Computed values

monoclinic Zr2TiPtSi4 [Pm] by GGA-PBE => formation energy from the elements -0.7 eV/atom
HfZrTiSe6 [P312] by DFT-LDA (remark: doubtful: it includes the strain energy of another functional's geometry) => formation energy from the elements -1.3 eV/atom